orthorhombic Ba8SbAs3 in Amm2, #38 was studied in rVV10 (remark: doubtful: it includes the strain energy of another functional's geometry), where its Ba2As–Ba2Sb mixing energy (I4/mmm endmembers as reference) equals 7.202 meV atom⁻¹.
orthorhombic Ba8Sb3As in Amm2, #38 was studied in rVV10 (remark: doubtful: it includes the strain energy of another functional's geometry), where its Ba2As–Ba2Sb mixing energy (I4/mmm endmembers as reference) equals 6.483 meV atom⁻¹.